Crystal	Case	Theory	Remark	Lowest-energy charge state with the Fermi level at the Si0.75Ge0.25 valence band edge [e]	Stable charge q at the Si0.75Ge0.25 conduction-band edge Fermi level position [e]
N on Si's site near the interface of pseudomorphic Si0.75Ge0.25 on Si(001)	7.9 Å into the Si0.75Ge0.25 from interface 1	HSE06	one site in one model; shallow levels aren't counted	1	-1